formula	symmetry	functional	remark	conduction-band effective mass [m₀]
In4SeS3	Pm	HSE06+D3(BJ)	-	0.16
CaHgAsCl	R-3m, #166	r²SCAN+D3(BJ)	doubtful: the gap is so narrow that the bands may be inverted	0.08
ScGa4AlSb6	P3m1	r²SCAN	-	0.45
HgZn4SSe4	R3m, #160	PBEsol	doubtful: the gap is so narrow that the bands may be inverted	0.05
Cd2Mg3ZnS2Se4	P1	r²SCAN	-	0.19
Cs3KLi2P2	Pm	SOGGA11	-	0.44
BeZnTeSe	Cc, #9	HLE16	doubtful	0.22
ordered MgS0.2Te0.8	I-4, #82	r²SCAN+rVV10	-	0.20